{"formula": "rock-salt PbSe", "case": "Se vacancy hopping, ion charge: -2, path: the easiest", "xc": "r2SCAN+rVV10 on a learned potential's paths", "migration energy [eV]": 1.71}
{"formula": "YAP (AlYO₃)", "case": "O vacancy hopping, ion charge: -2, path: the easiest", "xc": "r2SCAN on a learned potential's paths", "migration energy [eV]": 0.60}
{"formula": "monoclinic HfO₂", "case": "C diffusing interstitially, net charge +4", "xc": "DFT-HSE06", "remark": "this method missed its lab check", "diffusion barrier along [0 0 1] [eV]": 0.74}
{"formula": "Bi₄In₂Sr₃", "sg": "C2/c", "case": "Sr vacancy hopping, path: the easiest", "xc": "r2SCAN+rVV10 on a learned potential's paths", "migration energy [eV]": 0.58}
{"formula": "CrB-type YGe", "sg": "Cmcm", "case": "Ge vacancy hopping, path: the easiest", "xc": "r2SCAN on a learned potential's paths", "migration energy [eV]": 0.79}
{"formula": "Si", "case": "vacancy-mediated C diffusion on the Si sublattice, singly negative, unpaired electrons: 1", "xc": "DFT-r2SCAN", "remark": "this method missed its lab check", "migration energy barrier for 3D percolation [eV]": 2.77}
{"formula": "InGaAs2", "case": "Sb migration by the interstitial mechanism, ordered zinc-blende, charge +1", "xc": "RPA+ on r2SCAN's orbitals", "remark": "The search reached its limit of time before it had tried every likely hop, so a lower path is likelier than usual", "diffusion barrier along [1 0 0] [eV]": 0.95}
{"formula": "GaSb", "case": "Na diffusing interstitially, singly positive", "xc": "DFT-r2SCAN", "migration energy (Em) for three-dimensional transport [eV]": 0.94}